Simulation summary

Compound & Symmetry & Method & Average nearest-neighbor distance around F (CN = 2) [Å] & Average nearest-neighbor distance around Cl (CN = 2) [Å] \\
\hline
CrWCl$_2$F$_4$ & C2/m, no. 12 & PBEsol & 1.967 & 2.439 \\